Computed values

| formula | symmetry | system | theory | remark | result | observed |
|---|---|---|---|---|---|---|
| (010)-oriented orthorhombic ZrPd₂Si₂ surface | No. 36 | thickness t = 22.4 Å | GAM | doubtful: it includes the strain energy of another functional's geometry | surface energy σ 1.69 J m-2 | - |
| orthorhombic La₂Rh₂Au | No. 65 | - | MACE-MPA-0 (machine-learned potential) | - | Hill-averaged shear modulus GH 21.88 GPa; modulus of elasticity (Hill average) 59.99 GPa; polycrystalline Poisson's ratio ν (Hill average) 0.371; longitudinal sound speed in the polycrystalline material 3.326 km s⁻¹; transverse acoustic velocity vT in polycrystalline form 1.507 km s⁻¹; ΘD (elastic) 176.7 K | - |
| Ag2CoAlF7 | Imma | O substituting for F (next to 2 Co), 1 in 28 | r2SCAN+rVV10 | - | net spin magnetic moment per cell 13 μB; largest atomic spin magnetic moment 2.831 μB | - |
| trigonal TiVPt₃Si₅ | No. 156 | Ag incorporated on the Pt sublattice (site 3 of 3), 1 in every 9 substituted | PET-OMat-S (machine-learned potential) | - | substitutional energy 2.57 eV | - |
| monoclinic RuCo₂PtAl₄ | No. 12 | Zn incorporated on the Co sublattice, 1 in every 8 substituted | vdW-DF | doubtful: it includes the strain energy of another functional's geometry | substitutional energy 1.02 eV | - |
| (110)-oriented anatase TiO₂ surface | No. 141 | thickness t = 5.3 Å | LAK | doubtful: it includes the strain energy of another functional's geometry | surface energy σ 1.36 J m-2 | TiO2 (anatase, I41/amd): mean surface energy 0.7 J/m² |
| Ta4Mo3 | R-3m | neutral Mo-on-Ta antisite (site 1 of 2), 28-atom cell | r²SCAN | doubtful: the result may have an error that comes from the set-up or the analysis | average outward displacement of the defect's nearest neighbors -0.012 Å | - |
| triclinic Mg₂CdSn₃O₆ | No. 1 | S incorporated on the O sublattice (site 2 of 3), 1 in every 12 substituted | r2SCAN+D3(BJ) | - | a-axis length 5.494 Å; b 5.475 Å; lattice constant c 7.970 Å; average distance from the impurity site to the 4 nearest atoms 2.465 Å; volume change per atom 1.916 % | - |
| tetragonal La₂Pd₄CuGa₃ | No. 115 | neutral Ga-on-Pd antisite (site 2 of 3), 30-atom supercell, referenced to the pure elements | GGA-PBEsol | - | defect formation enthalpy ΔHf 0.43 eV | - |
| (110)-oriented monoclinic Au₅In₂ surface | No. 15 | thickness t = 9.6 Å | GGA-PBEsol | - | average nearest-neighbor distance ⟨dNN⟩ 2.732 Å; z_max − z_min of the slab's atomic positions 8.396 Å; minimum interatomic distance 2.657 Å | - |
| trigonal Ti₁₀Ga₆N | No. 162 | Al incorporated on the Ga sublattice, doped with 8.33% aluminum | HSE06 | - | mean density of states in a window of roughly ±0.4 eV centred on EF 0.622 states/eV per atom | - |
| (100)-oriented tetragonal HfZr₄C₄ surface | No. 87 | thickness t = 11.1 Å | GGA-PBEsol | - | work function φ 3.30 eV | - |
| rhombohedral CdCl₂ | No. 166 | free-standing 2D crystal, layer number N = 1 | rev-vdW-DF2 | - | IP 8.13 eV | - |
| triclinic In₂CrMnO₆ | No. 1 | P incorporated on the O sublattice (site 4 of 6), 1 in every 18 substituted | LDA | - | net spin magnetic moment per cell 20 μB; largest atomic spin magnetic moment 3.943 μB | - |
| tetragonal ScZrS | No. 129 | - | HISS | - | mean density of states in a window of roughly ±0.4 eV centred on EF 0.541 states/eV per atom | - |
| (110)-oriented monoclinic RbTlS surface | No. 12 | thickness t = 4.2 Å | HSE06 | - | theoretical minimum direct band gap 2.489 eV | - |
| (001)-oriented orthorhombic Lu₂TiO₅ surface | No. 63 | thickness t = 5.1 Å | r²SCAN | - | surface energy σ 1.62 J m-2 | - |
| monoclinic ordered Sn₀.₂₅Ge₀.₇₅P | No. 12 | - | r2SCAN+D3(BJ) | - | cell volume per atom 22.8 Å3/atom | - |
| orthorhombic Sr₂IrPt₃Ga₄ | No. 21 | - | GGA-PBEsol | - | mean density of states in a window of roughly ±0.4 eV centred on EF 0.425 states/eV per atom | - |
| (100)-oriented monoclinic Zn₂Ge₃O₈ surface | No. 12 | thickness t = 4.8 Å | HSE06 | - | average nearest-neighbor distance ⟨dNN⟩ 1.871 Å; z_max − z_min of the slab's atomic positions 3.016 Å; minimum interatomic distance 1.862 Å | - |
| monoclinic ordered Mg₀.₂₅Cd₀.₆₂₅Zn₀.₁₂₅S | No. 8 | - | HSE06 | - | theoretical largest eigenvalue gap in the neighborhood of the Fermi level 2.733 eV; theoretical energy of the lowest unoccupied state relative to the highest occupied state 2.733 eV | - |
| orthorhombic MnAl₂ | No. 70 | Si incorporated on the Al sublattice, doped with 25% silicon | r²SCAN | doubtful: the cells may differ in a second way, such as a distortion that only some of them made, so their differences needn't come from the stated change | a-axis length 4.629 Å; b 7.987 Å; lattice constant c 8.610 Å; average distance from the impurity site to the 10 nearest atoms 2.623 Å; volume change per atom -6.618 % | - |
| (001)-oriented monoclinic BaTeO₄ surface | No. 14 | thickness t = 20.3 Å | HSE06 | - | theoretical energy band gap 4.29 eV | - |
| L12 Fe₃Pt | - | Ge incorporated on the Fe sublattice, 1 in every 24 substituted | PBEsol+DMFT | - | largest screened d-shell local moment in the paramagnetic phase 2.389 μB; instantaneous d-shell moment (maximum over sites) 2.700 μB | - |